* MoPtGa (Cmmm), uniaxial strain ∥ [100]: +2%: PET-OMat-S (machine-learned potential) strain energy 1.048 meV/atom, uniaxial stress (tension positive) 1.253 GPa
* CaMgLa2O5 (Immm): MACE-MPA-0 (machine-learned potential) volume 15.0 Å^3/atom
* VPt2 (I41/amd), on the lattice of MnPt2: DFT-PBEsol mean nearest-neighbor separation 2.675 Å, ⟨d_NN⟩ (V site, 12-fold coordination) 2.716 Å
* MgTiBr6 (R-3): DFT-r2SCAN calculated band gap 1.46 eV
* InAs4Al2N7 (R3m), with the lattice vectors of InGa4Al2N7: DFT-PBEsol mean nearest-neighbor separation 1.881 Å, ⟨d_NN⟩ (As site, 4-fold coordination) 2.032 Å
* NbCoCu4 (F-43m), -3% (001) biaxial strain: HSEsol (remark: doubtful: the average over energy may be far from the value at the Fermi level itself, and can even change the other way) density of electronic states g(E) within roughly 0.2 eV on either side of the Fermi level 0.178 states/eV per atom
* ScTaFeGe2 (C2/m): MACE-MPA-0 (machine-learned potential) formation energy -0.46 eV atom⁻¹
* Si2Ge3 (R3m): GFN1-xTB (tight binding) volume 23.4 Å^3/atom